Calculated properties

Calculations on thermal ALD of HfN on Hf/N-terminated HfN(100) from Hf(N(CH3)2)4, then NH3 (doses: 10 Pa for 2 s then 100 Pa for 10 s, with 5 s purges) with a mean-field microkinetic model on optB88-vdW//rev-vdW-DF2 (worse than guessing on published processes) (remark: this model missed its lab check; the model lacks some of a nitride's states, so a lack of growth may be false; growth from the precursor alone may be false; the model has no sink for the precursor's carbon, so any that stays limits growth; saturation is unsure, as dense layers rebuild the surface; self-limited growth, off the film's composition) yield a net Hf growth per cycle (300 °C) of 1.3 atoms/nm² and a net N growth per cycle (300 °C) of 1.7 atoms/nm². Calculations on thermal ALD of HfSi on Si-terminated HfSi(210) (axes b < c < a) from HfI4, then SiHCl3, then H2 (doses: 10 Pa for 2 s then 100 Pa for 10 s then 100 Pa for 10 s, with 5 s purges) with a mean-field microkinetic model on optB88-vdW//rev-vdW-DF2 (worse than guessing on published processes) (remark: this model missed its lab check; some by-products' volatility is assumed; self-limited growth) yield a net Hf growth per cycle (400 °C) of 0.39 atoms/nm² and a net Si growth per cycle (400 °C) of 0.36 atoms/nm².